Computed values

crystal & case & functional & remark & nuclear quadrupole coupling e²qQ/h of ⁵³Cr [MHz] & quadrupole asymmetry parameter \\
\hline
anatase (titania) & Ti-site Cr, charge +2, spin 1, about Cs symmetry, nucleus: Cr with 6 O at 1.62 to 2.06 Å, part of the defect and with the most spin & HSE06 & not checked against measurements; a lower, rearranged state exists; the ground state is unsure & -18.5 & 0.69 \\